hydroxyl-covered monoclinic ZrO2(-111) with a bridging OH density of 4.5 × 10¹⁴ cm⁻², surface Zr atom (bonded to H and 6 O; 1.2 Å below the adsorbate-free surface's top heavy atom) beside intact adsorbed Si2H6, coverage 0.75 per nm² by HSE06 ΔSCF on r2SCAN+rVV10 geometries (remark: its lab check passed, but had no case like this; its calibration, in a metal, may not carry over; a bond of the surface opens; less sure for a transition metal in a compound) -> core-level Zr 3d5/2 binding energy (from the vacuum level of the adsorbate-free surface, calibrated to one measured line) 186.16 eV